Computed values

| crystal | system | functional | remark | result |
|---|---|---|---|---|
| α-cristobalite SiO2(101) with 4.9 single silanols per nm² | surface O atom (bonded to Si, and to Al of the adsorbate; 0.4 Å below the adsorbate-free surface's top heavy atom) beside the adsorbed product of the step Al-O-H* + Hf(NMe2)4 → Al-O-Hf(NMe2)3* + HNMe2 (earlier: AlMe3 monomer binds at O-H and loses Me as CH4, then H2O replaces the grafted group's Me with OH, releasing CH4 (twice)), coverage 0.61 per nm² | r2SCAN ΔSCF on r2SCAN+rVV10 geometries | its lab check passed, but had no case like this; the product may have lower forms | BE(O 1s) relative to E_vac of the surface prior to adsorption (single-line experimental calibration) 536.90 eV; EB(O 1s) − EB(substrate O 1s) -1.07 eV; O 1s XPS shift due to initial-state effects, measured from the substrate's own peak -0.91 eV; final-state component of the O 1s CLS (referenced to the substrate line) -0.16 eV |
| HfO2(-111) (monoclinic, hydroxylated, 2.3 terminal OH nm⁻² + 2.3 bridging OH nm⁻²) | surface O atom (bonded to 2 H and Hf; 0.2 Å above the adsorbate-free surface's top heavy atom) beside intact adsorbed HfI4, coverage 0.76 per nm² | PBEsol ΔSCF on r2SCAN+rVV10 geometries | its lab check passed, but had no case like this; at best metastable, as a reacted form is lower; a bond of the surface opens | BE(O 1s) relative to E_vac of the surface prior to adsorption (single-line experimental calibration) 539.13 eV; EB(O 1s) − EB(substrate O 1s) 3.79 eV |
| hydroxylated (0001) surface of α-Al2O3 with a bridging OH density of 15.3 nm⁻² | surface O atom (bonded to 2 Al, and to Al of the adsorbate; accepting an H bond from O; level with the adsorbate-free surface's top heavy atom; one of 2 alike) beside the adsorbed product of the step (O)2AlMe* + H2O → (O)2Al(OH)* + CH4 (earlier: AlMe3 monomer binds at O-H and loses Me as CH4, then the grafted group loses Me as CH4 to another O-H), coverage 0.73 per nm² | r2SCAN ΔSCF on r2SCAN+rVV10 geometries | its lab check passed, but had no case like this; the product may have lower forms | BE(O 1s) relative to E_vac of the surface prior to adsorption (single-line experimental calibration) 534.02 eV; EB(O 1s) − EB(substrate O 1s) -0.22 eV; O 1s XPS shift due to initial-state effects, measured from the substrate's own peak -0.60 eV; final-state component of the O 1s CLS (referenced to the substrate line) 0.38 eV |